| Formula | Space group | Case | Functional | Remark | Surface formation energy [J/m^2] |
|---|---|---|---|---|---|
| zircon-type CeSiO4(110) surface | - | 9.9 Å thick | TM | doubtful: it includes the strain energy of another functional's geometry | 1.1 |
| Ta3Nb2VC6(010) surface | C2/m, #12 | 14.0 Å thick | r²SCAN | - | 3.4 |
| Zr6PdSe2(10-10) surface | P-62m, #189 | 12.9 Å thick | r2SCAN+SOC | doubtful: it includes the strain energy of another functional's geometry | 1.3 |
| η-UO3(100) surface | - | 10.4 Å thick | r²SCAN | - | 0.7 |
| Sc3Ir2Zn(110) surface | P4/mmm, #123 | 4.5 Å thick | HSE | doubtful: it includes the strain energy of another functional's geometry | 1.6 |
| α-BaCu2Se2(001) surface | - | 5.3 Å thick | PET-OMAD-S (machine-learned potential) | - | 0.6 |
| Ni2Si(100) surface | P4/nmm, #129 | 5.1 Å thick | r2SCAN+rVV10 | - | 2.3 |
| MnCo2(001) surface | Cmcm, #63 | 9.7 Å thick | GGA-PBEsol | doubtful | 3.1 |
| BiPO4 | Cmcm | (100) surface, 7.0 Å film | TM | doubtful: it includes the strain energy of another functional's geometry | 0.5 |
| Ta3V2C5(100) surface | C2/m, #12 | 8.9 Å thick | r2SCAN+SOC | doubtful: it includes the strain energy of another functional's geometry | 3.3 |
| Al2SiTe(110) surface | I-42d, #122 | 18.9 Å thick | DFT-LDA | doubtful: it includes the strain energy of another functional's geometry | 0.8 |
| SrNbO3(11-20) surface | R-3c, #167 | 5.7 Å thick | DFT-LDA | doubtful: it includes the strain energy of another functional's geometry | 1.7 |
| Sc3Se2S(100) surface | Immm, #71 | 9.4 Å thick | GGA-PBEsol | - | 1.0 |
| Mg3Y3Au2Cu | P-62m | (10-10) surface, 19.6 Å film | SCAN+rVV10 | doubtful: it includes the strain energy of another functional's geometry | 1.5 |
| SrCaGa2(110) surface | Amm2, #38 | 9.1 Å thick | MS-PBEl | doubtful: it includes the strain energy of another functional's geometry | 0.6 |
| RbMnP | P4/nmm | (101) surface, 14.5 Å film | GGA-PBEsol | - | 0.6 |
| CdCo2F6(10-10) surface | P-31m, #162 | 17.9 Å thick | MACE-MPA-0 (machine-learned potential) | - | 0.6 |
| GeSc2Te4 | I-4m2 | (100) surface, 14.6 Å film | GGA-PBEsol | - | 0.3 |
| Cs2PdHgCl6 | I4/mmm | (100) surface, 3.7 Å film | optB88-vdW | doubtful: it includes the strain energy of another functional's geometry | 0.3 |
| W2Mo(001) surface | Cmcm, #63 | 8.9 Å thick | DFT-LDA | doubtful: it includes the strain energy of another functional's geometry | 3.7 |
| Au5Sn4(110) surface | I4/m, #87 | 14.4 Å thick | HSE | doubtful: it includes the strain energy of another functional's geometry | 0.4 |
| VMo(100) surface | Pmmn, #59 | 9.2 Å thick | HSE | doubtful: it includes the strain energy of another functional's geometry | 3.3 |
| Mg4La5Al | P4/mmm | (110) surface, 10.9 Å film | BEEF-vdW | doubtful: it includes the strain energy of another functional's geometry | 0.9 |
| Sc3As2(010) surface | Pnma, #62 | 3.9 Å thick | r²SCAN | - | 1.5 |